Computed values

* W(C₂H₅)F₂* dissociation to W(C₂H₅)F* + F* at the (110) surface of tungsten: optB88-vdW//rev-vdW-DF2 (remark: the same calculation in rev-vdW-DF2 missed its lab check) activation barrier from the adsorbed reactant 0.34 eV
* surface reaction NiO(acac)(ads) → Ni(acac)(ads) + O(ads) on Ni(111), acac: acetylacetonate: optB88-vdW//rev-vdW-DF2 (remark: the same calculation in rev-vdW-DF2 missed its lab check) activation barrier from the adsorbed reactant 0.25 eV
* dissociation of MoO₂(NH)* into MoO₂* and NH* on Mo/N-terminated β-Mo₂N(001): optB88-vdW//rev-vdW-DF2 (remark: the same calculation in rev-vdW-DF2 missed its lab check) activation barrier from the adsorbed reactant 0.90 eV
* TaCl₅* + NH₂* formation from Ta(NH₂)Cl₅* on the (101̄1) plane of ε-TaN with a terminating N layer: RPBE//rev-vdW-DF2 (remark: further bonds break past the saddle) activation barrier from the adsorbed reactant 0.11 eV